| formula | symmetry | case | theory | remark | result |
|---|---|---|---|---|---|
| Pb2SnSe2Te | P3m1 | - | r2SCAN meta-GGA | - | V/N 31 Å³ per atom |
| CuSnBi | F-43m | at 4.5 GPa | PET-OMAD-S (machine-learned potential) | without LO-TO splitting | top zone-centre optical mode 129 cm^-1 |